First-principles data

zinc-blende CdS, point defect Br$_{S}$; DD-RSH-CAM; d$_{NN}$(Br–Cd) at q = +1 2.81 Å; Δr(Br) from the lattice site, q = +1 0.00 Å